Simulation summary

crystal, case, method, remark, min. Si-N bond distance [Å], maximum bond distance r_max(Si–N) [Å], Si–O(ads) bond length [Å]
clean (0001) surface of β-Si3N4, "surface Si atom (bonded to 3 N, and to O of the adsorbate; 0.2 Å below the adsorbate-free surface's top heavy atom) beside reacted O3 (split into O (on Si) and O2 (on N and Si)), surface coverage 0.67 nm⁻²", r2SCAN+rVV10, "the surface is metastable, as it has a lower form; other products may be lower", 1.62, 1.83, 1.67